Computed values

When PtSbAs in P2$_{1}$/c is calculated with r²SCAN, the mean net atomic charge of Pt from Bader analysis is -0.63 e, the mean net atomic charge of Sb from Bader analysis is 0.61 e and the mean net atomic charge of As from Bader analysis is 0.02 e.
We ran r²SCAN on Pd$_{2}$Ca$_{3}$As$_{4}$ in C2/m and found that its mean net atomic charge of Ca from Bader analysis is 1.40 e, its mean net atomic charge of Pd from Bader analysis is -0.46 e and its mean net atomic charge of As from Bader analysis is -0.82 e.
We ran r²SCAN+rVV10 on C$_{18}$H$_{10}$F$_{6}$ in P$\bar{1}$ and found that its mean net atomic charge of C from Bader analysis is 0.18 e, its mean net atomic charge of H from Bader analysis is 0.09 e and its mean net atomic charge of F from Bader analysis is -0.69 e.
We ran r²SCAN on Mo$_{6}$NiTe$_{8}$ in P1 and found that its mean net atomic charge of Ni from Bader analysis is -0.01 e, its mean net atomic charge of Mo from Bader analysis is 0.57 e and its mean net atomic charge of Te from Bader analysis is -0.43 e.
When Mn$_{2}$K$_{3}$S$_{4}$ in C2/c is calculated with r²SCAN+rVV10, the mean net atomic charge of K from Bader analysis is 0.81 e, the mean net atomic charge of Mn from Bader analysis is 1.19 e and the mean net atomic charge of S from Bader analysis is -1.20 e.
When C$_{3}$H$_{10}$N$_{2}$O$_{3}$ in P2$_{1}$/c is calculated with r²SCAN+rVV10, the mean net atomic charge of C from Bader analysis is 0.96 e, the mean net atomic charge of H from Bader analysis is 0.35 e, the mean net atomic charge of O from Bader analysis is -1.30 e and the mean net atomic charge of N from Bader analysis is -1.24 e.
When GaFe$_{3}$V in Cmcm is calculated with r²SCAN, the mean net atomic charge of V from Bader analysis is 0.86 e, the mean net atomic charge of Fe from Bader analysis is -0.21 e and the mean net atomic charge of Ga from Bader analysis is -0.23 e.
When RhNiFeTa in Pmmm is calculated with r²SCAN, the mean net atomic charge of Ta from Bader analysis is 1.31 e, the mean net atomic charge of Fe from Bader analysis is 0.06 e, the mean net atomic charge of Ni from Bader analysis is -0.43 e and the mean net atomic charge of Rh from Bader analysis is -0.94 e.
We ran r²SCAN on Rh$_{2}$CaO$_{4}$ in Pnma and found that its mean net atomic charge of Ca from Bader analysis is 1.57 e, its mean net atomic charge of Rh from Bader analysis is 1.32 e and its mean net atomic charge of O from Bader analysis is -1.05 e.
We ran r²SCAN on AuMn$_{2}$N in P6$_{3}$/mmc and found that its mean net atomic charge of Mn from Bader analysis is 1.17 e, its mean net atomic charge of Au from Bader analysis is -0.71 e and its mean net atomic charge of N from Bader analysis is -1.62 e.
We ran r²SCAN+rVV10 on C$_{12}$H$_{44}$Cl$_{12}$In$_{2}$N$_{6}$O$_{4}$ in P$\bar{1}$ and found that its mean net atomic charge of N from Bader analysis is -1.11 e, its mean net atomic charge of H from Bader analysis is 0.30 e, its mean net atomic charge of In from Bader analysis is 1.75 e, its mean net atomic charge of C from Bader analysis is 0.27 e, its mean net atomic charge of O from Bader analysis is -1.23 e and its mean net atomic charge of Cl from Bader analysis is -0.69 e.
We ran r²SCAN on Pd19Ge12 in C2 and found that its mean net atomic charge of Pd from Bader analysis is -0.27 e and its mean net atomic charge of Ge from Bader analysis is 0.44 e.